Simulation summary

| crystal | space group | case | method | result |
|---|---|---|---|---|
| orthorhombic ordered Mg$_{0.25}$Zn$_{0.75}$Se$_{0.375}$S$_{0.125}$Te$_{0.5}$ | No. 42 | - | HSE06 hybrid DFT | calculated bandgap 2.13 eV |
| orthorhombic ordered Sn$_{0.25}$Si$_{0.25}$Ge$_{0.5}$ | No. 44 | (110)-oriented surface, 3.9 Å film, hydrogen-capped | vdW-DF | ionization energy 5.81 eV |